Simulation summary

When SbSO [I4/mmm] (+1% uniaxial deformation along [110]) is calculated with AM05, the average volume per atom is 17.6 Å^3/atom.